Simulation summary

[optB88-vdW] VNi7Ge2 (I4/mmm), at 4 GPa: average volume per atom = 12 Å3/atom
[HSE06 hybrid DFT] Sr6IrO (P-31m), +1.6% uniaxial strain along [0001]: average volume per atom = 41 Å3/atom